First-principles data

amorphous Ta₂O₅ (4.7 OH/nm²) after dissociative adsorption of MoCl₅ to MoCl₄* and Cl* (one surface O transferred to Mo in the relaxed product), reaction MoOCl4* + H2 → MoHCl4(OH)*, 1.27 nm² cell, gas at 10 Pa by transition-state theory on rev-vdW-DF2//r2SCAN+rVV10 (remark: not checked against measurements; a higher saddle may lie on the way; one patch of a glass that a learned potential made; the precursor's own reaction is doubtful; the product can fall back, so it assumes a further step that takes 1 s; the reference surface relaxed to a lower form; the slab has a lower form; with estimated vibrations) -> log10 of the net rate per site in s⁻¹, ignoring competing reactions (150 °C) -23.0, log10 of the net rate per site in s⁻¹, ignoring competing reactions (250 °C) -20.9, log10 of the net rate per site in s⁻¹, ignoring competing reactions (350 °C) -19.4, log10 of the net rate per site in s⁻¹, ignoring competing reactions (450 °C) -18.4
amorphous SiO2 with 4.1 OH per nm², reaction [C2H2O2]H* + RuO4 → [C2H2O2]ORuO2(OH)* at a full inhibitor layer of acetic acid (bound by AcOH + OH* → C2H3O2* + H2O; 3.4 per nm²), 1.45 nm² cell, gas at 10 Pa by transition-state theory on rev-vdW-DF2//r2SCAN+rVV10 (remark: not checked against measurements; one patch of a glass that a learned potential made; the slab has a lower form; with estimated vibrations) -> log10 of the net rate per site in s⁻¹, ignoring competing reactions (150 °C) -10.8, log10 of the net rate per site in s⁻¹, ignoring competing reactions (250 °C) -8.8, log10 of the net rate per site in s⁻¹, ignoring competing reactions (350 °C) -7.4
OH-terminated amorphous Al₂O₃ (7.2 OH nm⁻²), reaction O-H* + WOCl4 → O-WOCl3* + HCl, 1.11 nm² cell, gas at 10 Pa by transition-state theory on optB88-vdW//r2SCAN+rVV10 (remark: r2SCAN+rVV10 missed its lab check on sticking probabilities; a higher saddle may lie on the way; includes a surface proton's move; one patch of a glass that a learned potential made; other bonds change too; the slab has a lower form) -> log10 of the net rate per site in s⁻¹, ignoring competing reactions (150 °C) 4.1, log10 of the net rate per site in s⁻¹, ignoring competing reactions (250 °C) 4.1, log10 of the net rate per site in s⁻¹, ignoring competing reactions (350 °C) 4.1, log10 of the net rate per site in s⁻¹, ignoring competing reactions (450 °C) 4.0
clean Ru(0001) surface, reaction HfCp(OMe)3 → Hf(C5H5)(OMe)2* + OMe* (HfCp(OMe)3 = (cyclopentadienyl)trimethoxohafnium) at a full inhibitor layer of bis(dimethylamino)dimethylsilane (bound by SiMe2(NMe2)2 → SiC6H17N2* + ½ H2; 1.9 per nm²), 1.57 nm² cell, gas at 10 Pa by transition-state theory on rev-vdW-DF2//r2SCAN+rVV10 (remark: not checked against measurements; the inhibitors move aside, over an unknown barrier; the product can fall back, so it assumes a further step that takes 1 s; with estimated vibrations) -> log10 of the net rate per site in s⁻¹, ignoring competing reactions (150 °C) -33.0, log10 of the net rate per site in s⁻¹, ignoring competing reactions (250 °C) -30.4, log10 of the net rate per site in s⁻¹, ignoring competing reactions (350 °C) -28.7
amorphous WO3 with 4.1 OH per nm² (a model of tungsten's native oxide), carrying the product of Mo(CO)6 → Mo(CO)5* + CO, reaction Mo(CO)5* + H2 → Mo(CO)5(H2) (which leaves the surface), 1.46 nm² cell, gas at 10 Pa by transition-state theory on rev-vdW-DF2//r2SCAN+rVV10 (remark: not checked against measurements; one patch of a glass that a learned potential made; the precursor's own reaction is doubtful) -> log10 of the net rate per site in s⁻¹, ignoring competing reactions (150 °C) -2.8, log10 of the net rate per site in s⁻¹, ignoring competing reactions (250 °C) -1.5, log10 of the net rate per site in s⁻¹, ignoring competing reactions (350 °C) -0.6, log10 of the net rate per site in s⁻¹, ignoring competing reactions (450 °C) 0.0
clean W(110) surface, reaction OctSH → C8H17S* + H* (OctSH = 1-octanethiol), 1.48 nm² cell, gas at 10 Pa by transition-state theory on r2SCAN+rVV10 (remark: this method missed its lab check on sticking probabilities; crowded by its periodic images; with estimated vibrations) -> log10 of the net rate per site in s⁻¹, ignoring competing reactions (150 °C) 4.3, log10 of the net rate per site in s⁻¹, ignoring competing reactions (250 °C) 4.3, log10 of the net rate per site in s⁻¹, ignoring competing reactions (350 °C) 4.2, log10 of the net rate per site in s⁻¹, ignoring competing reactions (450 °C) 4.2
amorphous HfO2 with 6.7 OH per nm², reaction O-H* + Hf(MeCp)2Me(OMe) → O-Hf(MeCp)2(OMe)* + CH4 (Hf(MeCp)2Me(OMe) = methoxo(methyl)bis(methylcyclopentadienyl)hafnium) at a full inhibitor layer of butanethiol (bound by BuSH + OH* → C4H9S* + H2O; 3.3 per nm²), 1.19 nm² cell, gas at 10 Pa by transition-state theory on optB88-vdW//r2SCAN+rVV10 (remark: not checked against measurements; a surface atom is drawn up, over an unknown barrier; an unconfirmed saddle; one patch of a glass that a learned potential made; the separated products may be too high; with estimated vibrations) -> log10 of the net rate per site in s⁻¹, ignoring competing reactions (150 °C) -21.5, log10 of the net rate per site in s⁻¹, ignoring competing reactions (250 °C) -18.1, log10 of the net rate per site in s⁻¹, ignoring competing reactions (350 °C) -16.0
clean TiN(100) surface, reaction pyrrole → C4H4N* + H* (by C-H scission, on the surface's metal atoms), 1.16 nm² cell, gas at 10 Pa by transition-state theory on r2SCAN+rVV10 (remark: this method missed its lab check on sticking probabilities; assumes that the H is carried off; with estimated vibrations) -> log10 of the net rate per site in s⁻¹, ignoring competing reactions (150 °C) -8.1, log10 of the net rate per site in s⁻¹, ignoring competing reactions (250 °C) -6.4, log10 of the net rate per site in s⁻¹, ignoring competing reactions (350 °C) -5.2, log10 of the net rate per site in s⁻¹, ignoring competing reactions (450 °C) -4.4
hydroxylated monoclinic ZrO₂(-111) with 4.5 bridging OH nm⁻², reaction O-H* + HfCl4 → O-HfCl3* + HCl at a full inhibitor layer of aniline (bound by aniline + OH* → C6H6N* + H2O; 2.3 per nm²), 1.33 nm² cell, gas at 10 Pa by transition-state theory on optB88-vdW//r2SCAN+rVV10 (remark: not checked against measurements; an unconfirmed saddle; the separated products may be too high; with estimated vibrations) -> log10 of the net rate per site in s⁻¹, ignoring competing reactions (150 °C) 4.2, log10 of the net rate per site in s⁻¹, ignoring competing reactions (250 °C) 4.1, log10 of the net rate per site in s⁻¹, ignoring competing reactions (350 °C) 4.1
OH-terminated amorphous TiO₂ (4.1 OH nm⁻²), reaction O-H* + Ru(EtCp)2 → O-Ru(EtCp)* + EtCpH (Ru(EtCp)2 = bis(ethylcyclopentadienyl)ruthenium) at a full inhibitor layer of ethanol (bound by EtOH + OH* → C2H5O* + H2O; 4.1 per nm²), less one molecule per cell,, 1.46 nm² cell, gas at 10 Pa by transition-state theory on HSE06-D3(BJ)//r2SCAN+rVV10 (remark: not checked against measurements; an unconfirmed saddle; one patch of a glass that a learned potential made; the separated products may be too high; with estimated vibrations) -> log10 of the net rate per site in s⁻¹, ignoring competing reactions (150 °C) -22.2, log10 of the net rate per site in s⁻¹, ignoring competing reactions (250 °C) -18.2, log10 of the net rate per site in s⁻¹, ignoring competing reactions (350 °C) -15.6
amorphous Si₃N₄ surface with 4.3 NH₂ nm⁻² and 4.3 NH nm⁻², reaction [C5H9O2]* + Ru(EtCp)2 → EtCp* + [C5H9O2]Ru(EtCp) (Ru(EtCp)2 = bis(ethylcyclopentadienyl)ruthenium) at a full inhibitor layer of pivalic acid (bound by tBuCOOH + NH2* → C5H9O2* + NH3; 3.4 per nm²), less one molecule per cell,, 1.16 nm² cell, gas at 10 Pa by transition-state theory on rev-vdW-DF2//r2SCAN+rVV10 (remark: not checked against measurements; from a constrained structure, not a true saddle; its edge-sharing tetrahedra may be unusually reactive; one patch of a glass that a learned potential made; the final products' energy is unknown; the slab has a lower form; with estimated vibrations) -> log10 of the net rate per site in s⁻¹, ignoring competing reactions (150 °C) -67.8, log10 of the net rate per site in s⁻¹, ignoring competing reactions (250 °C) -55.2, log10 of the net rate per site in s⁻¹, ignoring competing reactions (350 °C) -46.5
bare WC(0001), ending in W, reaction MoCl5 → MoCl4* + Cl* at a full inhibitor layer of aniline (bound by aniline → C6H6N* + ½ H2; 3.4 per nm²), less one molecule per cell,, 0.88 nm² cell, gas at 10 Pa by transition-state theory on rev-vdW-DF2//r2SCAN+rVV10 (remark: not checked against measurements; from a constrained structure, not a true saddle; the product can fall back, so it assumes a further step that takes 1 s; the true top may be higher; with estimated vibrations) -> log10 of the net rate per site in s⁻¹, ignoring competing reactions (250 °C) -3.3, log10 of the net rate per site in s⁻¹, ignoring competing reactions (400 °C) -2.5, log10 of the net rate per site in s⁻¹, ignoring competing reactions (550 °C) -2.1
AlN(0001) with every outermost Al atom capped by NH₂ or NH₃ in a 3:1 ratio, after MoO₂Cl₂ reacts at N-H* to give N-MoO₂Cl* and HCl, reaction MoO2Cl* + H2 → MoHO2* + HCl, 1.00 nm² cell, gas at 10 Pa by transition-state theory on ωB97M-V//r2SCAN+rVV10 (remark: not checked against measurements; the adsorbed by-product has given its proton to another atom; the polar slab has an unscreened field; the precursor's own reaction is doubtful; the reference surface relaxed to a lower form) -> log10 of the net rate per site in s⁻¹, ignoring competing reactions (150 °C) -18.8, log10 of the net rate per site in s⁻¹, ignoring competing reactions (250 °C) -14.9, log10 of the net rate per site in s⁻¹, ignoring competing reactions (350 °C) -12.2, log10 of the net rate per site in s⁻¹, ignoring competing reactions (450 °C) -10.3
clean Mo(110) surface, reaction [C5H7O2]* + Mo(C6H6)2 → [C5H7O2]Mo(C6H6)* + C6H6 at a full inhibitor layer of acetylacetone (enol) (bound by Hacac → C5H7O2* + ½ H2; 3.3 per nm²), less one molecule per cell,, 1.54 nm² cell, gas at 10 Pa by transition-state theory on rev-vdW-DF2//r2SCAN+rVV10 (remark: not checked against measurements; a structure isn't fully relaxed; from a constrained structure, not a true saddle; other bonds change too; the constraint may raise the top; with estimated vibrations) -> log10 of the net rate per site in s⁻¹, ignoring competing reactions (150 °C) -22.6, log10 of the net rate per site in s⁻¹, ignoring competing reactions (250 °C) -18.5, log10 of the net rate per site in s⁻¹, ignoring competing reactions (350 °C) -15.6
bare TiC(100), reaction HfCl4 → HfCl3* + Cl* at a full inhibitor layer of butanethiol (bound by BuSH → C4H9S* + H*; 2.5 per nm²), less one molecule per cell,, 1.21 nm² cell, gas at 10 Pa by transition-state theory on r2SCAN+rVV10 (remark: not checked against measurements; the product can fall back, so it assumes a further step that takes 1 s; with estimated vibrations) -> log10 of the net rate per site in s⁻¹, ignoring competing reactions (150 °C) -13.7, log10 of the net rate per site in s⁻¹, ignoring competing reactions (250 °C) -10.9, log10 of the net rate per site in s⁻¹, ignoring competing reactions (350 °C) -9.0
Cu₂O(100) model of the Cu native oxide, with 5.6 bridging OH sites per nm², reaction Ru(PhEt)(Et-chd) → C16H21Ru* + H* (by C-H scission; Ru(PhEt)(Et-chd) = (1-ethyl-1,4-cyclohexadiene)(ethylbenzene)ruthenium), 1.43 nm² cell, gas at 10 Pa by transition-state theory on rev-vdW-DF2//r2SCAN+rVV10 (remark: this method missed its lab check on sticking probabilities; a by-product's leaving isn't counted; a lower path may exist; crowded by its periodic images; the product can fall back, so it assumes a further step that takes 1 s; with estimated vibrations) -> log10 of the net rate per site in s⁻¹, ignoring competing reactions (150 °C) -21.7, log10 of the net rate per site in s⁻¹, ignoring competing reactions (250 °C) -20.6, log10 of the net rate per site in s⁻¹, ignoring competing reactions (350 °C) -19.8, log10 of the net rate per site in s⁻¹, ignoring competing reactions (450 °C) -19.3